Computed values

formula & theory & remark & result \\
\hline
amorphous (ZnO)0.58(SnO2)0.31(MgO)0.11 & DFT (r2SCAN) & a learned potential made the glass & static dielectric constant 13.8 \\
amorphous As24Ge15Te38Se23 & r2SCAN+rVV10 & a learned potential made the glass & density 4.983 g/cm³; Young's modulus 18.2 GPa; mean coordination 2.57; mean bond length 2.554 Å; formation energy 0.00366 eV/atom \\
amorphous (CaO)0.444(SiO2)0.444(Al2O3)0.111 & r2SCAN+rVV10 & a learned potential made the glass & density 2.795 g/cm³; Young's modulus 82.9 GPa; mean coordination of the cations 4.89; mean bond length 2.034 Å; formation energy -3.22 eV/atom \\
amorphous (Al2O3)0.887(TiO2)0.113 & DFT (r2SCAN) & a learned potential made the glass & static dielectric constant 9.74 \\
amorphous (HfO2)0.682(Al2O3)0.091(ZrO2)0.182(La2O3)0.045 & r2SCAN+rVV10 & a learned potential made the glass & density 7.707 g/cm³; Young's modulus 142 GPa; mean coordination of the cations 6.18; mean bond length 2.110 Å; formation energy -3.65 eV/atom \\
amorphous (ZrO2)0.589(La2O3)0.227(HfO2)0.184 & r2SCAN+rVV10 & a learned potential made the glass & density 6.347 g/cm³; Young's modulus 117 GPa; mean coordination of the cations 6.61; mean bond length 2.273 Å; formation energy -3.73 eV/atom \\
amorphous Si0.65La0.35O0.644N0.787 & r2SCAN+rVV10 & a learned potential made the glass & density 4.399 g/cm³; Young's modulus 113 GPa; mean coordination of the cations 4.99; mean bond length 2.120 Å; formation energy -2.20 eV/atom \\
amorphous Hf54Ta37La9 oxide & DFT (r2SCAN) & a learned potential made the glass & static dielectric constant 20.8 \\
amorphous (Ta2O5)0.55(Nb2O5)0.45 & r2SCAN+rVV10 & a learned potential made the glass & density 5.713 g/cm³; Young's modulus 71.9 GPa; mean coordination of the cations 5.55; mean bond length 1.954 Å; formation energy -2.93 eV/atom \\
amorphous Si0.84B0.16O0.608N0.875 & DFT (r2SCAN) & a learned potential made the glass & static dielectric constant 6.24 \\
amorphous Si82Y12Al6 oxide & DFT (r2SCAN) & a learned potential made the glass & static dielectric constant 5.10 \\
amorphous (TiO2)0.736(Nb2O5)0.099(SiO2)0.165 & DFT (r2SCAN) & a learned potential made the glass & static dielectric constant 22.5 \\
amorphous (BaO)0.561(Bi2O3)0.273(La2O3)0.165 & r2SCAN+rVV10 & a learned potential made the glass & density 6.465 g/cm³; Young's modulus 39.4 GPa; mean coordination of the cations 5.25; mean bond length 2.487 Å; formation energy -2.43 eV/atom \\
amorphous (La2O3)0.439(TiO2)0.561 & r2SCAN with HSE06's shift & a learned potential made the glass & theoretical Tauc gap 4.57 eV; refractive index at 633 nm 2.142 \\
amorphous (SnO2)0.494(Ga2O3)0.169(In2O3)0.13(ZnO)0.208 & r2SCAN with HSE06's shift & a learned potential made the glass & refractive index at 633 nm 2.052 \\
amorphous (HfO2)0.71(MgO)0.197(Ta2O5)0.093 & r2SCAN with HSE06's shift & a learned potential made the glass & theoretical Tauc gap 5.17 eV; refractive index at 633 nm 2.050 \\
amorphous Ge19Sb27Se54 & r2SCAN with HSE06's shift & a learned potential made the glass & refractive index at 1550 nm 3.512 \\
amorphous Ag20Si22Te58 & DFT (r2SCAN) & a learned potential made the glass & static dielectric constant 23.8 \\
amorphous Si19B38C43 (at.%, 2.527 g/cm3) & r2SCAN with HSE06's shift & a learned potential made the glass; this method failed a lab check: refractive index & refractive index at 633 nm 2.906 \\
amorphous Si0.76B0.16Zr0.08O1.646N0.183 & DFT (r2SCAN) & a learned potential made the glass & static dielectric constant 4.82 \\
amorphous As46Se34S20 & DFT (r2SCAN) & a learned potential made the glass & static dielectric constant 10.8 \\
amorphous Hf27Ta27Ti24Nb22 oxide & r2SCAN+rVV10 & a learned potential made the glass & density 6.511 g/cm³; Young's modulus 107 GPa; mean coordination of the cations 5.86; mean bond length 2.005 Å; formation energy -3.21 eV/atom \\
amorphous Ta56Al20B24 & DFT (r2SCAN) & a learned potential made the glass & density 12.24 g/cm³; mean coordination 11.6; mean bond length 2.748 Å; formation energy -0.186 eV/atom \\
amorphous Ge47S48Te5 & r2SCAN with HSE06's shift & a learned potential made the glass & refractive index at 1550 nm 3.154 \\